Simulation summary

r²SCAN+rVV10 run on H_i near the a-SiO2/1L-MoS2 interface, 0.4 Å into monolayer MoS2 from interface 1, bonded to 1 O in charge state +1 and to 1 S in charge state -1 (remark: one site in one model; the same calculation in HSE06 missed its lab check) finished: 0/-1 transition energy above the valence-band top of single-layer MoS2 = 1.61 eV